α-quartz GeO2 (P3121), Zn on Ge's site | r²SCAN (remark: the spin is unsure; this charge state isn't settled) | local moment on the Zn atom (charge 0, in its PAW sphere): 0.18 μB
monoclinic (P21/c) ZrO2 with Sb on 12.5% of the cation sites and compensating vacancies on 3.12% of the O sites, stress-free, one quasi-random Zr28Sb4O62 cell | r²SCAN (remark: not checked against measurements) | mean optical permittivity: 5.05
hydroxylated α-cristobalite SiO2(101) with 4.9 single silanols per nm², reaction O-Sn(NMe2)3* + O3 → O-Sn(NMe2)2(NMeCH2-OOOH)* (oxidant's insertion; following O-H* + Sn(NMe2)4 → O-Sn(NMe2)3* + HNMe2; the grafted Sn is bonded to one O of the surface), 1.63 nm² slab cell | transition-state theory on rev-vdW-DF2//r2SCAN+rVV10 (remark: not checked against measurements; a higher saddle may lie on the way; a lower path may exist; an electron probably moves on adsorption; one determinant describes ozone poorly; the surface has already gained unpaired spins) | log10 of the rate constant of crossing the barrier in s⁻¹ (from the adsorbed state, 100 °C): 9.4 | log10 of the rate constant of crossing the barrier in s⁻¹ (from the adsorbed state, 200 °C): 10.2 | log10 of the rate constant of crossing the barrier in s⁻¹ (from the adsorbed state, 300 °C): 10.7 | log10 of the rate constant of crossing the barrier in s⁻¹ (from the adsorbed state, 400 °C): 11.1
wurtzite AlN with B on 12.5% of the cation sites and La on 12.5% of the cation sites, stress-free, one quasi-random Al36B6La6N48 cell | r2SCAN+rVV10 | effective coordination number of N: 2.8 | mean bond length of N: 1.781 Å
gaseous CF3OCF=CF2⁺, doublet, cation of: perfluoro(methyl vinyl ether) | ωB97X-D3(BJ) | highest Hirshfeld spin population on one F atom: 0.10 | lowest Hirshfeld spin population on one C atom: 0.01 | highest Hirshfeld spin population on one C atom: 0.35 | Hirshfeld spin population on the O atom: 0.15
pristine p(2×2)-reconstructed Ge(100) with buckled dimers, O atom (in CO; bonded to C) of reacted Mo(CO)6 (split into C5MoO5 (on Ge) and CO (on Ge)), 0.78 nm⁻² coverage | PBEsol ΔSCF on r2SCAN+rVV10 geometries (remark: its lab check passed, but had no case like this; other products may be lower; less sure, as electrons probably drifted into a level that the hole pulls down) | core-level O 1s binding energy (from the vacuum level of the adsorbate-free surface, calibrated to one measured line): 538.19 eV
vacancy-compensated antipolar Pbca-ZrO2 (6.25 cation% Al, 6.25 cation% Gd, 3.12% of O sites vacant), no applied stress, one SQS realization with cell contents Zr28Al2Gd2O62 | PBEsol (remark: not checked against measurements) | shortest edge of the pseudocubic cell: 5.052 Å | middle edge of the pseudocubic cell: 5.079 Å | longest edge of the pseudocubic cell: 5.212 Å
Cu_i in amorphous GeSe, charge q = 0, average of all cells | r²SCAN (remark: a learned potential made the glass; charge or spin leaves the guest in some cells; an electronic state is unsure) | Bader charge of Cu (at the start of migration): 0.32 e | net spin moment (at the start of migration): 1 μB | distance from Cu to its nearest atom (at the start of migration): 2.34 Å | strain energy of the glass (at the start of migration): 1.11 eV
gaseous WF(NH2)⁺, quartet, cation of: amidofluorotungsten | ωB97X-D3(BJ) | zero-point energy: 0.742 eV | lowest harmonic wavenumber: 164 cm-1 | highest harmonic wavenumber: 3580 cm-1
wurtzite AlN(0001) capacitor with Mo-terminated MoN(0001) electrodes under short-circuit boundary conditions, film thickness 8 cation planes, NiAs-structured MoN strained in-plane to match the film, atomically sharp interfaces, single-domain state | spin-polarized r2SCAN+rVV10 on geometries relaxed without spin (remark: the same calculation in r2SCAN+rVV10 missed its lab check; includes any change in the interface's bonding) | change in the electron barrier on polarization switching (pointing away from the electrode minus toward it): -0.65 eV
AgMo6Se8 (R-3), r2SCAN structure | HSE06 + Boltzmann transport with a constant mean free path (remark: the same calculation in r2SCAN missed its lab check) | apparent carrier density from the size of the mean Hall coefficient at 295 K: 1.50 ×10²² cm⁻³ | Hall mobility at 295 K per nm of mean free path: 1.00 cm²/(V s)
Al(110) slab, initially bare, with O surface coverage of 6.7 atoms per square nanometre, removal of one surface atom as Al(g), lateral cell area of 0.90 nm² | RPBE//r2SCAN+rVV10 (remark: not checked against measurements; a rebuilt layer, which a real surface needn't reach; an upper bound) | removal energy (at the easiest site found, with any ligands taken from the surface): 4.04 eV
bare Co(0001) substrate, ordered monolayer of the sulfonic acid C12H26O3S (R-SO3H → RSO3* + ½ H2, R = dodecyl), grafting density 3.17 molecules/nm², 1 per simulation cell | optB88-vdW on rev-vdW-DF2 geometries (remark: not checked against measurements; noisy by about 0.05 eV) | work function of the uncoated surface: 5.24 eV
CH2CCHCCH(a) → CH2CCHCC(a) + H(a) on NiAl(110)-Al/Ni | harmonic transition-state theory on RPBE//rev-vdW-DF2 | log10 of the forward rate constant in s⁻¹ (200 °C): 3.4 | log10 of the forward rate constant in s⁻¹ (300 °C): 5.1 | log10 of the forward rate constant in s⁻¹ (400 °C): 6.3 | log10 of the backward rate constant in s⁻¹ (300 °C, per site at unit coverages): 6.6 | log10 of the reaction probability per collision from the gas (300 °C): -1.7
gas-phase dissociation Zr(NH2)(NMe2)2⁻ → Zr(NH2)(NMe2)⁻ + NMe2 | ωB97M-V//ωB97X-D3(BJ) (remark: not checked against measurements) | dissociation energy at 0 K: 3.56 eV
hexagonal ZnO (P6_3mc), WZ, (11-22)[11-2-3] shear loading, other σij = 0 | HSE06 on r2SCAN geometries (remark: on a coarse k-mesh that may miss the band edges) | band gap (at r2SCAN's highest stress): 2.53 eV